{"formula": "amorphous GaZnO_x (Ga/Zn = 5/1)", "case": "O atom (bonded to 1 Ga and 2 Zn at 1.82 to 1.94 Å), melt-quench model no. 7, without defects", "xc": "LAK on r²SCAN geometries", "remark": "such values missed their lab check; a learned potential made the glass", "C_Q(¹⁷O) [MHz]": 4.39}
{"formula": "amorphous In-Ga-Zn-O (In:Ga:Zn = 1:4:1)", "case": "O atom (bonded to 3 Ga; 3.76 Å from the defect) at an O vacancy holding two H (charge 0; as two H on metals; the missing O was bonded to 1 In, 1 Ga and 2 Zn; nearest metals Zn at 1.9 Å, Zn at 2.0 Å, In at 2.2 Å, Ga at 2.3 Å and Ga at 3.6 Å)", "xc": "HSE06 on r²SCAN geometries", "remark": "such values missed their lab check; a learned potential made the glass; includes a lasting rearrangement of the glass", "C_Q(¹⁷O) [MHz]": 6.15}
{"formula": "amorphous In-Ga-Zn-O (In:Ga:Zn = 5:1:6)", "case": "O atom (bonded to 3 In; 2.85 Å from the defect) at an O vacancy holding one H (charge +1; as H on metal; the missing O was bonded to 2 In and 2 Zn; nearest metals Zn at 1.7 Å, In at 2.0 Å, In at 2.6 Å, Zn at 2.8 Å and Zn at 3.0 Å)", "xc": "r2SCAN meta-GGA", "remark": "such values missed their lab check; a learned potential made the glass", "C_Q(¹⁷O) [MHz]": 4.63, "quadrupolar asymmetry parameter ηQ": 0.20}
{"formula": "amorphous GaZnO_x (Ga/Zn = 2/1)", "case": "O atom (bonded to 1 Ga and 2 Zn; 2.75 Å from the defect) at an O vacancy holding two H (charge 0; as two H on metals; the missing O was bonded to 2 Ga and 1 Zn; nearest metals Ga at 2.0 Å, Zn at 2.0 Å, Ga at 2.3 Å, Ga at 3.2 Å and Ga at 3.2 Å)", "xc": "r2SCAN meta-GGA", "remark": "such values missed their lab check; a learned potential made the glass", "C_Q(¹⁷O) [MHz]": 4.82, "quadrupolar asymmetry parameter ηQ": 0.83}
{"formula": "amorphous InGaO_x (In/Ga = 3/1)", "case": "O atom (bonded to 3 In and 1 Ga at 1.98 to 2.32 Å), melt-quench model no. 6, without defects", "xc": "r²SCAN with semicore states", "remark": "such values missed their lab check; a learned potential made the glass", "C_Q(¹⁷O) [MHz]": 3.05}
{"formula": "In₂O₃ in the amorphous state", "case": "O atom (bonded to 4 In; 2.70 Å from the defect) at an O vacancy (charge +2; the missing O was bonded to 4 In; nearest metals In at 2.4 Å, In at 2.4 Å, In at 2.4 Å, In at 2.5 Å and In at 3.1 Å)", "xc": "LAK on r²SCAN geometries", "remark": "such values missed their lab check; a learned potential made the glass", "C_Q(¹⁷O) [MHz]": -3.12}
{"formula": "amorphous InZnO_x (In/Zn = 1/1)", "case": "O atom (bonded to 2 In and 2 Zn; 3.01 Å from the defect) at interstitial H (charge -1; as H on metal; nearest metals In at 1.8 Å, Zn at 2.6 Å, In at 3.1 Å, Zn at 3.1 Å and Zn at 3.1 Å)", "xc": "LAK on r²SCAN geometries", "remark": "such values missed their lab check; a learned potential made the glass; usually not the lowest form at this charge", "C_Q(¹⁷O) [MHz]": -2.11}
{"formula": "amorphous InGaO_x (In/Ga = 1/1)", "case": "O atom (bonded to 2 In and 1 Ga; 3.47 Å from the defect) at an O vacancy holding one H (charge -1; as H on metal; the missing O was bonded to 1 In and 2 Ga; nearest metals Ga at 1.7 Å, In at 2.0 Å, Ga at 3.0 Å, Ga at 3.5 Å and Ga at 3.5 Å)", "xc": "r2SCAN meta-GGA", "remark": "such values missed their lab check; a learned potential made the glass; it may ionize in a larger cell; metals trap two of the electrons, and in HSE06 such forms are almost never as stable as charge +1; includes a lasting rearrangement of the glass", "C_Q(¹⁷O) [MHz]": 6.36, "quadrupolar asymmetry parameter ηQ": 0.42}
{"formula": "amorphous In-Ga-Zn-O (In:Ga:Zn = 4:2:3)", "case": "O atom (bonded to 2 In and 2 Zn; 2.93 Å from the defect) at an O vacancy (charge 0; the missing O was bonded to 2 In and 1 Zn; nearest metals In at 1.8 Å, Zn at 2.0 Å, In at 2.1 Å, In at 3.5 Å and Ga at 3.5 Å)", "xc": "HSE06 on r²SCAN geometries", "remark": "such values missed their lab check; a learned potential made the glass", "C_Q(¹⁷O) [MHz]": -1.44}
{"formula": "amorphous InGaO_x (In/Ga = 1/2)", "case": "O atom (bonded to 3 Ga; 2.57 Å from the defect) at interstitial H (charge -1; as H on metal; nearest metals Ga at 1.8 Å, In at 2.0 Å, In at 2.1 Å, Ga at 3.0 Å and Ga at 3.6 Å)", "xc": "HSE06 on r²SCAN geometries", "remark": "such values missed their lab check; a learned potential made the glass; usually not the lowest form at this charge", "C_Q(¹⁷O) [MHz]": 5.09}
{"formula": "amorphous In-Ga-Zn-O (In:Ga:Zn = 2:1:3)", "case": "O atom (bonded to 1 In, 1 Ga and 2 Zn; to 1 In, 1 Ga and 1 Zn without the defect; 2.81 Å from the defect) at an O vacancy holding one H (charge -1; as H on metal; the missing O was bonded to 2 In, 1 Ga and 1 Zn; nearest metals In at 1.8 Å, In at 2.2 Å, Ga at 2.4 Å, Zn at 2.8 Å and Zn at 3.4 Å)", "xc": "HSE06 on r²SCAN geometries", "remark": "such values missed their lab check; a learned potential made the glass; it may ionize in a larger cell; metals trap two of the electrons, and in HSE06 such forms are almost never as stable as charge +1; includes a lasting rearrangement of the glass", "C_Q(¹⁷O) [MHz]": 4.17}
{"formula": "amorphous InGaO_x (In/Ga = 1/5)", "case": "O atom (bonded to 2 Ga; 2.83 Å from the defect) at an O vacancy holding one H (charge +1; as H on metal; the missing O was bonded to 1 In and 2 Ga; nearest metals Ga at 1.6 Å, Ga at 2.0 Å, In at 2.5 Å, Ga at 3.3 Å and Ga at 3.6 Å)", "xc": "HSE06 on r²SCAN geometries", "remark": "such values missed their lab check; a learned potential made the glass", "C_Q(¹⁷O) [MHz]": -5.63}
{"formula": "amorphous InZnO_x (In/Zn = 5/1)", "case": "O atom (bonded to 3 In and 1 Zn at 2.07 to 2.25 Å), melt-quench model no. 7, without defects", "xc": "r²SCAN with semicore states", "remark": "such values missed their lab check; a learned potential made the glass", "C_Q(¹⁷O) [MHz]": 1.54}
{"formula": "amorphous InGaO_x (In/Ga = 2/1)", "case": "O atom (bonded to 2 In and 1 Ga; 2.58 Å from the defect) at interstitial H (charge +1; as a hydroxyl; nearest metals In at 2.6 Å, Ga at 2.6 Å, In at 2.7 Å, In at 2.8 Å and In at 3.5 Å)", "xc": "LAK on r²SCAN geometries", "remark": "such values missed their lab check; a learned potential made the glass", "C_Q(¹⁷O) [MHz]": 3.27}
{"formula": "amorphous In-Ga-Zn-O (In:Ga:Zn = 2:3:1)", "case": "O atom (bonded to 1 In and 3 Ga; 3.02 Å from the defect) at an O vacancy with one H 6.0 Å away (charge -1; as H on metal; the missing O was bonded to 1 In and 2 Ga; the metals nearest to the vacant site are In at 2.0 Å, Zn at 2.3 Å, Ga at 2.5 Å, Ga at 3.0 Å and In at 3.1 Å)", "xc": "LAK on r²SCAN geometries", "remark": "such values missed their lab check; a learned potential made the glass; it may ionize in a larger cell; metals trap two of the electrons, and in HSE06 such forms are almost never as stable as charge +1", "C_Q(¹⁷O) [MHz]": -2.81}
{"formula": "amorphous InZnO_x (In/Zn = 1/2)", "case": "O atom (bonded to 2 In and 2 Zn; 2.77 Å from the defect) at an O vacancy with two H 4.3 Å away (charge 0; as two H on metals; the missing O was bonded to 4 In; the metals nearest to the vacant site are In at 2.2 Å, In at 2.7 Å, In at 2.7 Å, In at 2.9 Å and Zn at 3.0 Å)", "xc": "LAK on r²SCAN geometries", "remark": "such values missed their lab check; a learned potential made the glass; includes a lasting rearrangement of the glass", "C_Q(¹⁷O) [MHz]": 2.12}